compound	space group	functional	remark	result
tetragonal Zr4Ni4LiAg	#83	DFT (r2SCAN)	-	mean atomic volume 16.6 A^3/atom
tetragonal Fe2PtPdNi2	#123	hybrid DFT (HSE06)	doubtful: it includes the strain energy of another functional's geometry	enthalpy of formation -0.23 eV atom⁻¹